Computed values

## V-Mo-Mn compound VMo₂Mn (F-43m, cubic)
DFT-PBEsol results
incompressibility: 264 GPa

## Ir-Rh-In compound IrRhIn₂ (Fm-3m, cubic)
PET-MAD-S 1.6 (machine-learned potential) results
lowest zone-centre optic mode frequency (negative when imaginary): 120.4 cm^-1

## Ag3AuTeSe (R3), -0.8% biaxial strain in the (0001) plane
M08-HX results
computed smallest direct gap: 4.070 eV

## Al₃N₂Sb (P3m1, trigonal)
DFT-r2SCAN results
atomic volume: 15.7 Å3/atom

## calcium zinc aluminum selenide (CaZn₂Al₂Se₆) (P1, triclinic)
DFT-r2SCAN results
lowest zone-centre optic mode frequency (negative when imaginary): 55.25 cm^-1
mean high-frequency relative permittivity: 5.270
orientationally averaged refractive index in the long-wavelength limit: 2.296

## hafnium zinc nitride (Hf₂ZnN) (P6₃/mmc, hexagonal)
DFT (LDA) results
computed VBM–CBM gap: 0.00 eV

## Sn₄Si₃GeSe₁₂ (P1, triclinic)
rVV10 results
atomic volume: 28.1 Å3/atom

## Al₃InAsSb₃ (R3m, rhombohedral), using the InAl₃PSb₃ cell parameters
SevenNet-0 (machine-learned potential) results
remark: without LO-TO splitting
highest phonon wavenumber at q = 0 (without LO–TO splitting): 310 cm^-1

## 1T-SnSe₂, under uniaxial strain of +1% in the [0001] direction
r²SCAN+D3(BJ) results
remark: doubtful: two programs disagree under rev-vdW-DF2
computed VBM–CBM gap: 0.95 eV
expt.: unstrained SnSe2 (P-3m1): band gap = 1.02 eV

## Ti4W3Al (Pmmm)
DFT-HSE06 results
electronic density of states near the Fermi level (within about 0.2 eV): 0.781 states/eV per atom

## In₃Pd₃Pt₃Sc₂Zr (Imm2, orthorhombic), +2% equibiaxial strain in (100)
PET-MAD-S 1.6 (machine-learned potential) results
remark: without LO-TO splitting
highest phonon wavenumber at q = 0 (without LO–TO splitting): 206 cm^-1

## Ti-Zr compound Ti₅Zr (P-62m, hexagonal)
r²SCAN+rVV10 results
formation energy from the elements: 0.03 eV per atom